Compound; Space group; System; Theory; ΔEf [eV]
orthorhombic Cu₄La₂CaSi₄; Immm; neutral lanthanum antisite on the copper site (4-fold site), 33-atom host supercell, chemical potentials taken from the elemental phases; DFT-PBEsol; 2.56